Simulation summary

RPBE + harmonic transition-state theory on rescaled r2SCAN geometries and vibrations predicts that interstitial helium diffusion in titanium carbide (Fm3̄m, no. 225) (at rest He takes a site of C and pushes that atom out) (remark: not checked against measurements; most of the impurity would be trapped at vacancies, so a measured diffusivity would be lower; reaching this path from the most stable site may cost more) has a common logarithm of the diffusion constant in m² s⁻¹ at 100 °C of -28.2, a common logarithm of the diffusion constant in m² s⁻¹ at 400 °C of -19.2, a common logarithm of the diffusion constant in m² s⁻¹ at 800 °C of -15.1, a diffusion activation energy Q (from the slope of the Arrhenius plot at 400 °C) of 1.49 eV and a base-10 logarithm of the Arrhenius prefactor for diffusion in m²/s at 400 °C of -8.1. r2SCAN+rVV10 + harmonic transition-state theory on rescaled r2SCAN geometries and vibrations predicts that interstitial chlorine diffusion in zirconium diboride (P6/mmm, no. 191) (in the fastest direction, along [001]) (remark: not checked against measurements; most of the impurity would be trapped at vacancies, so a measured diffusivity would be lower) has a common logarithm of the diffusion constant in m² s⁻¹ at 100 °C of -21.4, a common logarithm of the diffusion constant in m² s⁻¹ at 400 °C of -14.7, a common logarithm of the diffusion constant in m² s⁻¹ at 800 °C of -11.6, a diffusion activation energy Q (from the slope of the Arrhenius plot at 400 °C) of 1.11 eV and a base-10 logarithm of the Arrhenius prefactor for diffusion in m²/s at 400 °C of -6.4. PBEsol + harmonic transition-state theory on rescaled r2SCAN geometries and vibrations predicts that interstitial hydrogen diffusion in niobium disilicide (P6₂22, no. 180) (no tunneling, in the slowest direction, within the (001) plane) (remark: not checked against measurements) has a common logarithm of the diffusion constant in m² s⁻¹ at 100 °C of -13.0, a common logarithm of the diffusion constant in m² s⁻¹ at 400 °C of -10.1, a common logarithm of the diffusion constant in m² s⁻¹ at 800 °C of -8.7, a diffusion activation energy Q (from the slope of the Arrhenius plot at 400 °C) of 0.50 eV and a base-10 logarithm of the Arrhenius prefactor for diffusion in m²/s at 400 °C of -6.4. r2SCAN+rVV10 + harmonic transition-state theory on rescaled r2SCAN geometries and vibrations predicts that interstitial sulfur diffusion in ruthenium (P6₃/mmc, no. 194) (in the slowest direction, along [001]) (remark: not checked against measurements; the small cell strains the interstitial, raising its energy; the small cell strains the saddle, raising its energy; most of the impurity would be trapped at vacancies, so a measured diffusivity would be lower) has a common logarithm of the diffusion constant in m² s⁻¹ at 100 °C of -21.1, a common logarithm of the diffusion constant in m² s⁻¹ at 400 °C of -14.6, a common logarithm of the diffusion constant in m² s⁻¹ at 800 °C of -11.5, a diffusion activation energy Q (from the slope of the Arrhenius plot at 400 °C) of 1.09 eV and a base-10 logarithm of the Arrhenius prefactor for diffusion in m²/s at 400 °C of -6.4. r2SCAN+rVV10 + harmonic transition-state theory on rescaled r2SCAN geometries and vibrations gives interstitial chlorine diffusion in CNTi₂ (I4₁/amd, no. 141) (at rest Cl takes a site of C and pushes that atom out, in the slowest direction, within the (001) plane) (remark: not checked against measurements; the lowest interstitial has a host atom off its site, which may take a high barrier to reach; in the undisturbed crystal it would dissolve less, bind to vacancies much more strongly and perhaps move faster; the small cell strains the interstitial, raising its energy; the small cell strains the saddle, raising its energy; a lower path may have been missed; most of the impurity would be trapped at vacancies, so a measured diffusivity would be lower; reaching this path from the most stable site may cost more) a common logarithm of the diffusion constant in m² s⁻¹ at 100 °C of -65.8, a common logarithm of the diffusion constant in m² s⁻¹ at 400 °C of -39.8, a common logarithm of the diffusion constant in m² s⁻¹ at 800 °C of -27.9, a diffusion activation energy Q (from the slope of the Arrhenius plot at 400 °C) of 4.30 eV and a base-10 logarithm of the Arrhenius prefactor for diffusion in m²/s at 400 °C of -7.7. RPBE + harmonic transition-state theory on rescaled r2SCAN geometries and vibrations predicts that interstitial iodine diffusion in titanium disilicide (Cmcm, no. 63) (at rest I takes a site of Si and pushes that atom out, in the fastest direction, along [001]) (remark: not checked against measurements; the lowest interstitial has a host atom off its site, which may take a high barrier to reach; the small cell strains the interstitial, raising its energy; the small cell strains the saddle, raising its energy; a lower path may have been missed; most of the impurity would be trapped at vacancies, so a measured diffusivity would be lower; reaching this path from the most stable site may cost more) has a common logarithm of the diffusion constant in m² s⁻¹ at 100 °C of -35.3, a common logarithm of the diffusion constant in m² s⁻¹ at 400 °C of -22.6, a common logarithm of the diffusion constant in m² s⁻¹ at 800 °C of -16.8, a diffusion activation energy Q (from the slope of the Arrhenius plot at 400 °C) of 2.11 eV and a base-10 logarithm of the Arrhenius prefactor for diffusion in m²/s at 400 °C of -6.9. RPBE + harmonic transition-state theory on rescaled r2SCAN geometries and vibrations predicts that B migration by the interstitial mechanism in ZrC (Fm-3m) (remark: not checked against measurements; most of the impurity would be trapped at vacancies, so a measured diffusivity would be lower) has a common logarithm of the diffusion constant in m² s⁻¹ at 100 °C of -13.3, a common logarithm of the diffusion constant in m² s⁻¹ at 400 °C of -10.4, a common logarithm of the diffusion constant in m² s⁻¹ at 800 °C of -9.1, a diffusion activation energy Q (from the slope of the Arrhenius plot at 400 °C) of 0.47 eV and a base-10 logarithm of the Arrhenius prefactor for diffusion in m²/s at 400 °C of -6.9. RPBE + harmonic transition-state theory on rescaled r2SCAN geometries and vibrations gives interstitial sulfur diffusion in tungsten disilicide (I4/mmm, no. 139) (in the fastest direction, within the (001) plane) (remark: not checked against measurements; most of the impurity would be trapped at vacancies, so a measured diffusivity would be lower) a common logarithm of the diffusion constant in m² s⁻¹ at 100 °C of -21.2, a common logarithm of the diffusion constant in m² s⁻¹ at 400 °C of -14.6, a common logarithm of the diffusion constant in m² s⁻¹ at 800 °C of -11.5, a diffusion activation energy Q (from the slope of the Arrhenius plot at 400 °C) of 1.09 eV and a base-10 logarithm of the Arrhenius prefactor for diffusion in m²/s at 400 °C of -6.4. r2SCAN+rVV10 + harmonic transition-state theory on rescaled r2SCAN geometries and vibrations predicts that interstitial argon diffusion in AlCTi₂ (P6₃/mmc, no. 194) (on the way Ar takes a site of Al and pushes that atom out, in the slowest direction, along [001]) (remark: not checked against measurements; one hop wasn't confirmed by a DFT saddle, so a barrier may be higher; a lower path may have been missed; most of the impurity would be trapped at vacancies, so a measured diffusivity would be lower) has a common logarithm of the diffusion constant in m² s⁻¹ at 100 °C of -87.3, a common logarithm of the diffusion constant in m² s⁻¹ at 400 °C of -50.7, a common logarithm of the diffusion constant in m² s⁻¹ at 800 °C of -33.8, a diffusion activation energy Q (from the slope of the Arrhenius plot at 400 °C) of 6.08 eV and a base-10 logarithm of the Arrhenius prefactor for diffusion in m²/s at 400 °C of -5.2. r2SCAN + harmonic transition-state theory gives interstitial boron diffusion in tungsten carbide (P6̄m2, no. 187) (on the way B takes a site of C and pushes that atom out, in the slowest direction, along [001]) (remark: not checked against measurements; a lower path may have been missed) a common logarithm of the diffusion constant in m² s⁻¹ at 100 °C of -79.3, a common logarithm of the diffusion constant in m² s⁻¹ at 400 °C of -46.5, a common logarithm of the diffusion constant in m² s⁻¹ at 800 °C of -31.3, a diffusion activation energy Q (from the slope of the Arrhenius plot at 400 °C) of 5.44 eV and a base-10 logarithm of the Arrhenius prefactor for diffusion in m²/s at 400 °C of -5.8. PBEsol + harmonic transition-state theory on rescaled r2SCAN geometries and vibrations gives one additional Br atom incorporated in an amorphous TiSi matrix (mean over cells, no tunneling) (remark: not checked against measurements; a site's energy may be too low, if the glass itself settled; a most stable site has a host atom moved to another place, and a lower one may have been missed; a saddle's energy may be too low, if the glass itself settled; an unconverged hop may be higher; the chain of hops may not join up in DFT; mostly host atoms move at a saddle, so the prefactor is poor; for H in metallic glasses such barriers are mostly above the measured ones; a learned potential made the glass; may be off by several orders of magnitude) a log10 diff. coeff. (m²/s) at 25 °C of -57.9, a log10 diff. coeff. (m²/s) at 100 °C of -47.7 and a log10 diff. coeff. (m²/s) at 400 °C of -29.6. RPBE + harmonic transition-state theory on rescaled r2SCAN geometries and vibrations predicts that an extra F atom in amorphous W4N (mean over cells, no tunneling) (remark: not checked against measurements; a most stable site has a host atom moved to another place, and a lower one may have been missed; an unconverged hop may be higher; the glass itself settled at a site, which makes this unsure; a cell of the glass isn't fully settled; the settled glass's own saddles weren't calculated, which makes the barrier unsure; for H in metallic glasses such barriers are mostly above the measured ones; a learned potential made the glass; may be off by several orders of magnitude) has a log10 diff. coeff. (m²/s) at 25 °C of -46.4, a log10 diff. coeff. (m²/s) at 100 °C of -38.4 and a log10 diff. coeff. (m²/s) at 400 °C of -24.2. RPBE + harmonic transition-state theory on rescaled r2SCAN geometries and vibrations gives one additional He atom incorporated in an amorphous Ta₂N matrix (mean over cells, no tunneling) (remark: not checked against measurements; a cell of the glass isn't fully settled; the settled glass's own saddles weren't calculated, which makes the barrier unsure; mostly host atoms move at a saddle, so the prefactor is poor; a most stable site has a host atom moved to another place, and a lower one may have been missed; one hop may have a higher saddle; for H in metallic glasses such barriers are mostly above the measured ones; a learned potential made the glass; may be off by several orders of magnitude) a log10 diff. coeff. (m²/s) at 25 °C of -53.6, a log10 diff. coeff. (m²/s) at 100 °C of -44.1 and a log10 diff. coeff. (m²/s) at 400 °C of -27.3. RPBE + harmonic transition-state theory on rescaled r2SCAN geometries and vibrations gives interstitial helium diffusion in dititanium nitride (P4₂/mnm, no. 136) (in the slowest direction, within the (001) plane) (remark: not checked against measurements; in at least one functional the barrier is too small to resolve; rough, as the barrier is comparable to kT) a common logarithm of the diffusion constant in m² s⁻¹ at 100 °C of -15.6, a common logarithm of the diffusion constant in m² s⁻¹ at 400 °C of -11.9, a common logarithm of the diffusion constant in m² s⁻¹ at 800 °C of -10.2, a diffusion activation energy Q (from the slope of the Arrhenius plot at 400 °C) of 0.61 eV and a base-10 logarithm of the Arrhenius prefactor for diffusion in m²/s at 400 °C of -7.3. r2SCAN+rVV10 + harmonic transition-state theory on rescaled r2SCAN geometries and vibrations predicts that interstitial sulfur diffusion in iridium oxide (P4₂/mnm, no. 136) (at rest S takes a site of O and pushes that atom out, in the slowest direction, within the (001) plane) (remark: not checked against measurements; most of the impurity would be trapped at vacancies, so a measured diffusivity would be lower) has a common logarithm of the diffusion constant in m² s⁻¹ at 100 °C of -36.9, a common logarithm of the diffusion constant in m² s⁻¹ at 400 °C of -23.0, a common logarithm of the diffusion constant in m² s⁻¹ at 800 °C of -16.6, a diffusion activation energy Q (from the slope of the Arrhenius plot at 400 °C) of 2.30 eV and a base-10 logarithm of the Arrhenius prefactor for diffusion in m²/s at 400 °C of -5.8. PBEsol + harmonic transition-state theory on rescaled r2SCAN geometries and vibrations gives interstitial helium diffusion in tantalum carbide (Fm3̄m, no. 225) (remark: not checked against measurements; the barrier differs much at the rougher settings that chose the path; most of the impurity would be trapped at vacancies, so a measured diffusivity would be lower) a common logarithm of the diffusion constant in m² s⁻¹ at 100 °C of -15.3, a common logarithm of the diffusion constant in m² s⁻¹ at 400 °C of -11.2, a common logarithm of the diffusion constant in m² s⁻¹ at 800 °C of -9.3, a diffusion activation energy Q (from the slope of the Arrhenius plot at 400 °C) of 0.69 eV and a base-10 logarithm of the Arrhenius prefactor for diffusion in m²/s at 400 °C of -6.1. PBEsol + harmonic transition-state theory on rescaled r2SCAN geometries and vibrations gives one additional C atom incorporated in an amorphous Ta₅₀N₃₂O₁₈ matrix (mean over cells, no tunneling) (remark: not checked against measurements; a most stable site has a host atom moved to another place, and a lower one may have been missed; a cell of the glass isn't fully settled; the settled glass's own saddles weren't calculated, which makes the barrier unsure; leaves out a cell with no converged saddle; for H in metallic glasses such barriers are mostly above the measured ones; a learned potential made the glass; may be off by several orders of magnitude) a log10 diff. coeff. (m²/s) at 25 °C of -68.1, a log10 diff. coeff. (m²/s) at 100 °C of -55.7 and a log10 diff. coeff. (m²/s) at 400 °C of -33.7. PBEsol + harmonic transition-state theory on rescaled r2SCAN geometries and vibrations predicts that one additional Cl atom incorporated in an amorphous Ta₅₀C₂₅N₂₅ matrix (mean over cells, no tunneling) (remark: not checked against measurements; a site's energy may be too low, if the glass itself settled; a most stable site has a host atom moved to another place, and a lower one may have been missed; mostly host atoms move at a saddle, so the prefactor is poor; the glass itself settled at a site, which makes this unsure; for H in metallic glasses such barriers are mostly above the measured ones; a learned potential made the glass; may be off by several orders of magnitude) has a log10 diff. coeff. (m²/s) at 25 °C of -82.8, a log10 diff. coeff. (m²/s) at 100 °C of -67.6 and a log10 diff. coeff. (m²/s) at 400 °C of -40.6. RPBE + harmonic transition-state theory on rescaled r2SCAN geometries and vibrations gives interstitial nitrogen diffusion in vanadium disilicide (P6₂22, no. 180) (in the slowest direction, along [001]) (remark: not checked against measurements) a common logarithm of the diffusion constant in m² s⁻¹ at 100 °C of -18.1, a common logarithm of the diffusion constant in m² s⁻¹ at 400 °C of -12.6, a common logarithm of the diffusion constant in m² s⁻¹ at 800 °C of -10.1, a diffusion activation energy Q (from the slope of the Arrhenius plot at 400 °C) of 0.91 eV and a base-10 logarithm of the Arrhenius prefactor for diffusion in m²/s at 400 °C of -5.8. RPBE + harmonic transition-state theory on rescaled r2SCAN geometries and vibrations gives interstitial boron diffusion in hafnium (P6₃/mmc, no. 194) (in the slowest direction, along [001]) (remark: the same calculation in r2SCAN missed its lab check on diffusivities) a common logarithm of the diffusion constant in m² s⁻¹ at 100 °C of -34.4, a common logarithm of the diffusion constant in m² s⁻¹ at 400 °C of -21.6, a common logarithm of the diffusion constant in m² s⁻¹ at 800 °C of -15.7, a diffusion activation energy Q (from the slope of the Arrhenius plot at 400 °C) of 2.12 eV and a base-10 logarithm of the Arrhenius prefactor for diffusion in m²/s at 400 °C of -5.7. PBEsol + harmonic transition-state theory on rescaled r2SCAN geometries and vibrations gives one additional S atom incorporated in an amorphous W₂N matrix (mean over cells, no tunneling) (remark: not checked against measurements; a site's energy may be too low, if the glass itself settled; the glass itself settled at a saddle, which makes this unsure; a cell of the glass isn't fully settled; the settled glass's own saddles weren't calculated, which makes the barrier unsure; a most stable site has a host atom moved to another place, and a lower one may have been missed; mostly host atoms move at a saddle, so the prefactor is poor; an unconverged hop may be higher; leaves out a cell with no converged saddle; for H in metallic glasses such barriers are mostly above the measured ones; a learned potential made the glass; may be off by several orders of magnitude) a log10 diff. coeff. (m²/s) at 25 °C of -68.3, a log10 diff. coeff. (m²/s) at 100 °C of -55.9 and a log10 diff. coeff. (m²/s) at 400 °C of -33.9. r2SCAN + harmonic transition-state theory predicts that interstitial fluorine diffusion in niobium nitride (P6̄m2, no. 187) (in the fastest direction, along [001]) (remark: not checked against measurements) has a common logarithm of the diffusion constant in m² s⁻¹ at 100 °C of -47.8, a common logarithm of the diffusion constant in m² s⁻¹ at 400 °C of -29.2, a common logarithm of the diffusion constant in m² s⁻¹ at 800 °C of -20.5, a diffusion activation energy Q (from the slope of the Arrhenius plot at 400 °C) of 3.10 eV and a base-10 logarithm of the Arrhenius prefactor for diffusion in m²/s at 400 °C of -6.0. r2SCAN + harmonic transition-state theory gives interstitial sulfur diffusion in tantalum nitride (P6̄m2, no. 187) (at rest S takes a site of N and pushes that atom out, in the fastest direction, within the (001) plane) (remark: not checked against measurements; the small cell strains the interstitial, raising its energy; the small cell strains the saddle, raising its energy; a lower path may have been missed; most of the impurity would be trapped at vacancies, so a measured diffusivity would be lower) a common logarithm of the diffusion constant in m² s⁻¹ at 100 °C of -73.5, a common logarithm of the diffusion constant in m² s⁻¹ at 400 °C of -43.8, a common logarithm of the diffusion constant in m² s⁻¹ at 800 °C of -30.0, a diffusion activation energy Q (from the slope of the Arrhenius plot at 400 °C) of 4.93 eV and a base-10 logarithm of the Arrhenius prefactor for diffusion in m²/s at 400 °C of -6.8. PBEsol + harmonic transition-state theory on rescaled r2SCAN geometries and vibrations gives I migration by the interstitial mechanism in Ni2Al3 (P-3m1) (at rest I takes a site of Al and pushes that atom out, in the fastest direction, along [001]) (remark: not checked against measurements; the lowest interstitial has a host atom off its site, which may take a high barrier to reach; in the undisturbed crystal it would dissolve less, bind to vacancies much more strongly and perhaps move faster; one saddle of the network is mostly a move of host atoms, with an assumed prefactor; most of the impurity would be trapped at vacancies, so a measured diffusivity would be lower; reaching this path from the most stable site may cost more) a common logarithm of the diffusion constant in m² s⁻¹ at 100 °C of -23.4, a common logarithm of the diffusion constant in m² s⁻¹ at 400 °C of -16.2, a common logarithm of the diffusion constant in m² s⁻¹ at 800 °C of -12.9, a diffusion activation energy Q (from the slope of the Arrhenius plot at 400 °C) of 1.18 eV and a base-10 logarithm of the Arrhenius prefactor for diffusion in m²/s at 400 °C of -7.4. r2SCAN+rVV10 + harmonic transition-state theory on rescaled r2SCAN geometries and vibrations gives interstitial carbon diffusion in rhenium (P6₃/mmc, no. 194) (in the slowest direction, along [001]) (remark: the same calculation in r2SCAN missed its lab check on diffusivities) a common logarithm of the diffusion constant in m² s⁻¹ at 100 °C of -45.2, a common logarithm of the diffusion constant in m² s⁻¹ at 400 °C of -27.7, a common logarithm of the diffusion constant in m² s⁻¹ at 800 °C of -19.5, a diffusion activation energy Q (from the slope of the Arrhenius plot at 400 °C) of 2.92 eV and a base-10 logarithm of the Arrhenius prefactor for diffusion in m²/s at 400 °C of -5.8. RPBE + harmonic transition-state theory on rescaled r2SCAN geometries and vibrations gives N migration by the interstitial mechanism in TiB2 (P6/mmm) (in the slowest direction, within the (001) plane) (remark: not checked against measurements; one hop wasn't confirmed by a DFT saddle, so a barrier may be higher; most of the impurity would be trapped at vacancies, so a measured diffusivity would be lower; reaching this path from the most stable site may cost more) a common logarithm of the diffusion constant in m² s⁻¹ at 100 °C of -12.0, a common logarithm of the diffusion constant in m² s⁻¹ at 400 °C of -10.2, a common logarithm of the diffusion constant in m² s⁻¹ at 800 °C of -9.3, a diffusion activation energy Q (from the slope of the Arrhenius plot at 400 °C) of 0.30 eV and a base-10 logarithm of the Arrhenius prefactor for diffusion in m²/s at 400 °C of -7.9. PBEsol + harmonic transition-state theory on rescaled r2SCAN geometries and vibrations gives interstitial boron diffusion in pentatitanium trisilicide (P6₃/mcm, no. 193) (in the slowest direction, within the (001) plane) (remark: not checked against measurements) a common logarithm of the diffusion constant in m² s⁻¹ at 100 °C of -49.3, a common logarithm of the diffusion constant in m² s⁻¹ at 400 °C of -29.4, a common logarithm of the diffusion constant in m² s⁻¹ at 800 °C of -20.3, a diffusion activation energy Q (from the slope of the Arrhenius plot at 400 °C) of 3.29 eV and a base-10 logarithm of the Arrhenius prefactor for diffusion in m²/s at 400 °C of -4.8. r2SCAN + harmonic transition-state theory gives interstitial sulfur diffusion in ruthenium dioxide (P4₂/mnm, no. 136) (in the fastest direction, nearly isotropic) (remark: not checked against measurements; run without spin, though r2SCAN would give the crystal moments; a lower path may have been missed; most of the impurity would be trapped at vacancies, so a measured diffusivity would be lower) a common logarithm of the diffusion constant in m² s⁻¹ at 100 °C of -29.0, a common logarithm of the diffusion constant in m² s⁻¹ at 400 °C of -18.9, a common logarithm of the diffusion constant in m² s⁻¹ at 800 °C of -14.2, a diffusion activation energy Q (from the slope of the Arrhenius plot at 400 °C) of 1.69 eV and a base-10 logarithm of the Arrhenius prefactor for diffusion in m²/s at 400 °C of -6.3. r2SCAN + harmonic transition-state theory gives C migration by the interstitial mechanism in Au (Fm-3m) (remark: this method missed its lab check on diffusivities) a common logarithm of the diffusion constant in m² s⁻¹ at 100 °C of -13.8, a common logarithm of the diffusion constant in m² s⁻¹ at 400 °C of -10.4, a common logarithm of the diffusion constant in m² s⁻¹ at 800 °C of -8.8, a diffusion activation energy Q (from the slope of the Arrhenius plot at 400 °C) of 0.56 eV and a base-10 logarithm of the Arrhenius prefactor for diffusion in m²/s at 400 °C of -6.2. RPBE + harmonic transition-state theory on rescaled r2SCAN geometries and vibrations predicts that interstitial hydrogen diffusion in niobium diboride (P6/mmm, no. 191) (no tunneling, in the slowest direction, along [001]) (remark: not checked against measurements; the real crystal is probably full of vacancies, unlike this ideal one; most of the impurity would be trapped at vacancies, so a measured diffusivity would be lower) has a common logarithm of the diffusion constant in m² s⁻¹ at 100 °C of -21.3, a common logarithm of the diffusion constant in m² s⁻¹ at 400 °C of -14.4, a common logarithm of the diffusion constant in m² s⁻¹ at 800 °C of -11.2, a diffusion activation energy Q (from the slope of the Arrhenius plot at 400 °C) of 1.15 eV and a base-10 logarithm of the Arrhenius prefactor for diffusion in m²/s at 400 °C of -5.8. r2SCAN + harmonic transition-state theory predicts that F migration by the interstitial mechanism in Nb2N (P-31m) (in the slowest direction, along [001]) (remark: not checked against measurements; the barrier for three-dimensional diffusion is at rougher settings; one hop wasn't confirmed by a DFT saddle, so a barrier may be higher) has a common logarithm of the diffusion constant in m² s⁻¹ at 100 °C of -24.2, a common logarithm of the diffusion constant in m² s⁻¹ at 400 °C of -16.3, a common logarithm of the diffusion constant in m² s⁻¹ at 800 °C of -12.7, a diffusion activation energy Q (from the slope of the Arrhenius plot at 400 °C) of 1.31 eV and a base-10 logarithm of the Arrhenius prefactor for diffusion in m²/s at 400 °C of -6.5. PBEsol + harmonic transition-state theory on rescaled r2SCAN geometries and vibrations predicts that interstitial argon diffusion in ditantalum nitride (P3̄1m, no. 162) (in the slowest direction, along [001]) (remark: not checked against measurements; the lowest interstitial has a host atom off its site, which may take a high barrier to reach; in the undisturbed crystal it would dissolve less, bind to vacancies more strongly and perhaps move faster; the small cell strains the saddle, raising its energy; most of the impurity would be trapped at vacancies, so a measured diffusivity would be lower) has a common logarithm of the diffusion constant in m² s⁻¹ at 100 °C of -25.4, a common logarithm of the diffusion constant in m² s⁻¹ at 400 °C of -17.2, a common logarithm of the diffusion constant in m² s⁻¹ at 800 °C of -13.4, a diffusion activation energy Q (from the slope of the Arrhenius plot at 400 °C) of 1.36 eV and a base-10 logarithm of the Arrhenius prefactor for diffusion in m²/s at 400 °C of -7.0.